Simulation summary

Formula; Space group; Case; Functional; Remark; Enthalpy of formation [eV atom⁻¹]
W4NbS5Se5; No. 8; two-dimensional crystal, 1 monolayer; rVV10; -; -0.64
SrCaW2O8 (strontium calcium tungsten oxide); No. 3; -; r2SCAN; -; -2.83
Sb2S2Te; No. 166; two-dimensional crystal, 1 monolayer; PBEsol+D3; -; -0.15
TaMo10 intermetallic; No. 12; -; HSE06; doubtful: it includes the strain energy of another functional's geometry; -0.05
ordered Si0.5Ge0.125Sn0.375; No. 156; -; MS2; doubtful: it includes the strain energy of another functional's geometry; 0.18
ZnCd2SSe2; No. 156; -; PBEsol; -; -0.62
Ba4TiSn3S12 (barium titanium tin sulfide); No. 107; -; PBEsol; -; -1.20
Zr5TaGe4 (zirconium tantalum germanide); No. 83; -; MS-PBEl; doubtful: it includes the strain energy of another functional's geometry; -0.84
ScLuS2Br2; No. 25; two-dimensional crystal, 1 monolayer; MS-B86bl; doubtful: it includes the strain energy of another functional's geometry; -1.93
LuNiAl2; Cmcm; -; r2SCAN; -; -0.69
KLi2Au3P2 (potassium lithium gold phosphide); No. 166; -; AM05; -; -0.38
LaRh4Sn6 intermetallic; No. 121; -; mBEEF; doubtful: it includes the strain energy of another functional's geometry; -0.71
Ca5InGa2 intermetallic; No. 140; -; HSE06; -; -0.42
VW2MoSe5Te3; No. 6; -; r²SCAN-L; doubtful: it includes the strain energy of another functional's geometry; -0.46
Pb8S2TeSe5; I4/mmm; -; r2SCAN; -; -0.63
Zr3Pd2Al intermetallic; No. 123; -; PET-MAD-S 1.6 (machine-learned potential); doubtful: it relaxed to a cell whose proportions differ from the given one's by over 8%; -0.55
HfTiRh6In4 intermetallic; No. 38; -; TM; doubtful: it includes the strain energy of another functional's geometry; -0.68
LaCoPdP2 (lanthanum cobalt palladium phosphide); No. 129; -; r²SCAN+rVV10; -; -1.10
W2Ni3IrCo2 intermetallic; No. 6; -; AM05; doubtful: it includes the strain energy of another functional's geometry; -0.14
ordered Ga0.5Al0.5Bi; No. 160; -; N12; doubtful: it includes the strain energy of another functional's geometry; 0.16
ordered In0.25Al0.75Sb; No. 160; -; N12; doubtful: it includes the strain energy of another functional's geometry; -0.01
AgAuGa2Se4 (silver gold gallium selenide); No. 82; -; PBEsol; -; -0.35
SrHg2InBi intermetallic; No. 12; -; HSE06; doubtful: it includes the strain energy of another functional's geometry; -0.39
W2Ta2S7Se; No. 8; two-dimensional crystal, 1 monolayer; r²SCAN+D3(BJ); -; -1.01
Sr4Sb2N; No. 139; -; HSE06; doubtful: it includes the strain energy of another functional's geometry; -0.94
Ca3Zn5Ru2O12 (calcium zinc ruthenium oxide); No. 155; -; r2SCAN; -; -1.79
Pb4SeTe2S; No. 65; -; MS2; doubtful: it includes the strain energy of another functional's geometry; -0.39
Ru2Si (ruthenium silicide); No. 62; -; BEEF-vdW; -; -0.40
Hf2NbGe2 (hafnium niobium germanide); No. 127; -; optB88-vdW; doubtful: it includes the strain energy of another functional's geometry; -0.59
SrIrCoB2 (strontium iridium cobalt boride); No. 119; -; PET-OMat-S (machine-learned potential); -; -0.43
Sc4PtIn3 intermetallic; No. 123; -; r2SCAN; -; -0.75
marcasite-type OsTe2; -; -; MACE-MPA-0 (machine-learned potential); -; -0.10